Computed values

quartz (silica) in #154, Ga–Ge complex (Ga_Si–Ge_Si), charge -1, atom: Ga with 4 O at 1.81 to 1.83 Å, part of the defect by r2SCAN ΔSCF (remark: such values missed their lab check, which had only other elements) => core-level Ga 2p binding-energy shift (relative to Ga on Si's site at charge -1) 0.04 eV, initial-state part of the Ga 2p shift (relative to Ga on Si's site at charge -1) 0.09 eV, final-state (screening) part of the Ga 2p shift (relative to Ga on Si's site at charge -1) -0.05 eV